First-principles data

compound; space group; system; functional; remark; result
rutile GeO2; -; F_i defect; DD-RSH-CAM; "the guest may have taken a host atom's site; this charge state isn't settled"; "shortest F–Ge separation, defect charge +3 1.99 angstrom; shortest F–Ge separation, defect charge +2 2.00 angstrom"
splitting of SiFN(CH3)2* into N(CH3)2* and SiF* on the TaSi2(10-12) surface with silicon as the outermost layer; -; -; rev-vdW-DF2; not checked against measurements; reaction energy E_rxn, non-interacting separate adsorbates -0.19 eV
unimolecular decomposition of the free HfF2Cl2 cation to Cl + HfF2Cl⁺; -; -; ωB97M-V//ωB97X-D3(BJ); not checked against measurements; 0 K dissociation energy 1.65 eV
Si(110), with one H on each top Si atom, after adsorbing 0.8 HF per nm²; -; 1.25 nm² cell; HSE06//r2SCAN+rVV10; "a rebuilt layer, which a real surface needn't reach; r2SCAN+rVV10 missed its lab check on level shifts"; vacuum level offset between the modified and unmodified surfaces (modified minus unmodified), referenced to the bulk-like region of the slab 0.32 eV
a-Ta2O5 slab with 4.7 surface OH per nm²; -; HfCl4 adsorbed, 1.27 nm² surface unit cell, gas-phase pressure of 10 Pa; transition-state theory on HSE06-D3(BJ)//r2SCAN+rVV10; "not checked against measurements; one patch of a glass that a learned potential made; the slab has a lower form"; log10(θ) at adsorption-desorption equilibrium for the intact molecule, 250 °C, reactions ignored 0.0
the gas-phase dissociation GeCl3(OAc)⁺ → GeCl3⁺ + OAc; -; -; ωB97M-V//ωB97X-D3(BJ); not checked against measurements; 0 K dissociation energy 2.20 eV
ferroelectric LiTaO3; -; W_Ta defect; r2SCAN with HSE06 band edges; "spin-orbit coupling matters here, and is left out; less sure for a partly filled d or f shell; the host's gap is unsure"; "(+/0) level relative to the valence band maximum 4.20 eV; (+/0) level's depth below the conduction band minimum 1.24 eV"
polar orthorhombic (Pca21) HfO2 with Ti on 6.25% of the cation sites; -; fully relaxed at zero stress, one Hf30Ti2O64 special quasirandom structure, uniform switching path that exchanges the polar and spacer layers; r2SCAN meta-GGA; not checked against measurements; "polarization reversal barrier 43.5 meV per formula unit; energy of the polarization-reversed state with respect to the starting state, for a fixed dopant arrangement 0.0 meV per formula unit; ferroelectric polarization Ps along c, half of the total reversal 2P_s 51.3 μC/cm2"
gas-phase dissociation WO2(OH)(OtBu) → WO(OH)(OtBu) + O; -; -; ωB97M-V//ωB97X-D3(BJ); not checked against measurements; bond dissociation energy (BDE) at 0 K 6.80 eV
Ga2O3; C2/m; β-gallia-type structure, axes b < c < a, β = 104°, in tension along [010], other stresses relaxed; GGA-PBEsol; -; "true stress at 1% elongation 2.57 GPa; true stress at 2.5% elongation 6.12 GPa; true stress at 5% elongation 11.3 GPa; true stress at 7.5% elongation 15.6 GPa"
the gas-phase ion-pair formation e⁻ + CoH(CO) → CoH⁻ + CO⁺ + e⁻; -; -; PBE0-D3(BJ)//ωB97X-D3(BJ); "not checked against measurements; the double hybrid and the other functionals disagree; a ground state's spin is unsure"; reaction threshold energy from thermochemistry at 0 K 14.91 eV
reaction of adsorbed cyclo[C(C)CHCHC(CC)CHCH] with adsorbed O to adsorbed cyclo[C(C)CCHC(CC)CHCH] and OH on Ru(0001); -; -; rev-vdW-DF2; "this method missed its lab check; the barrier may be too low, as DFT didn't follow the whole path"; energy barrier measured from the isolated adsorbed reactants 1.96 eV
slab model of the antipolar orthorhombic Pbca HfO2 (001) surface (free-standing, 6 cation layers); -; Miller indices referred to a 10.0 × 5.2 × 5.0 Å cell, clean surface; one-shot HSE06 on r2SCAN+rVV10 orbitals and geometries; "not checked against measurements; the k-mesh can miss a band edge"; bulk-referenced electron affinity (average of the two surfaces) 2.46 eV
4H-SiC; P63mc, hexagonal; Cr_C defect, Wyckoff 2a site, 4-fold coordinated by Si, mean neighbour distance 1.89 Å; r2SCAN meta-GGA; -; "shortest Cr–Si separation, defect charge -1 2.10 angstrom; Cr dopant offset from the lattice site at q = -1 1.11 angstrom"
Al2Ca; Fd-3m; 0.2 at.% excess Al; RPBE + dilute-defect thermodynamics; the same calculation in r2SCAN missed its lab check on diffusion in compounds; "sum of effective vacancy formation energy and migration energy for diffusion via Al vacancies at 300 °C 2.33 eV; sum of effective vacancy formation energy and migration energy for diffusion via Ca vacancies at 300 °C 1.14 eV; total effective activation energy Q for diffusion by the Al antisite/vacancy defect pair at 300 °C, sum of formation and migration terms 1.49 eV; total effective activation energy Q for diffusion by the Ca antisite/vacancy defect pair at 300 °C, sum of formation and migration terms 5.17 eV; Q2V,eff at 300 °C (E_f,2V + Em,2V) 2.64 eV; effective activation energy for diffusion via the Al interstitial at 300 °C (formation + migration) 2.46 eV"
amorphous oxide of In and Ga in the atomic ratio 1:5; -; "O atom (bonded to 3 Ga; 2.73 Å from the defect) at interstitial H (charge +1; as a hydroxyl; nearest metals Ga at 2.3 Å, Ga at 2.6 Å, Ga at 2.6 Å, Ga at 2.7 Å and Ga at 2.9 Å)"; r2SCAN meta-GGA; "not checked against measurements; a learned potential made the glass; without the cell's charged background, about 0.2 eV higher per unit of positive charge; with the core hole its sign may differ"; "O 1s BE shift (initial state only) vs. mean O BE of the defect-free film 0.35 eV; change in the atom's initial-state O 1s binding energy on introducing the defect 0.17 eV"